Crystal & Case & Method & Result \\
\hline
silicon & F_i-Zn_Si, q = -1, point group C1 & HSE06 at r²SCAN's lattice & bond length r(F–Si) at the defect centre (64-site cell, one-point Brillouin-zone sampling) 1.631 Å \\
α-quartz SiO2(0001) with 9.7 F per nm² & surface F atom (bonded to Si; 0.9 Å below the surface's top heavy atom; one of 7 alike) & r²SCAN+rVV10 & F–Si bond length 1.57 Å \\